Computed values

We ran DFT (r2SCAN) on Pd₂GaBi (Pmmn) and found that its reflectance at a wavelength of 450 nm is 56 %, its reflectance at a wavelength of 550 nm is 60 %, its reflectance at a wavelength of 633 nm is 64 % and its reflectance at a wavelength of 650 nm is 65 %.

When SrZnZr₂N₄ (Cmcm) is calculated with DFT (r2SCAN), the electron DOS effective mass is 0.69 mₑ, the Nc at room temperature is 1.4e+19 cm⁻³, the CB1–CB2 separation is 0.19 eV, the mh* is 1.4 mₑ, the density-of-states mass md* for holes is 1.7 mₑ and the VB effective density of states at room temperature is 5.6e+19 cm⁻³.

We ran DFT (r2SCAN) on NaLa(NH2)4 (Cc) and found that its hole effective mass along [010] is 5.2 mₑ, its mh* at 10° from [101̄] is 6.0 mₑ and its mh* along [101] is 9.9 mₑ.

When K2Ag2PuSe4 (C2/m) is calculated with r²SCAN+rVV10 shifted to the HSE06 gap, the calculated offset of the absorption onset above the band gap is 0.38 eV, the photon energy at which the direct absorption coefficient reaches 10 μm⁻¹ is 1.24 eV, the direct optical absorption coefficient α at λ = 589 nm is 6.7 per μm and the ideal PCE at 0.5 μm absorber thickness (direct transitions only) is 19.7 %.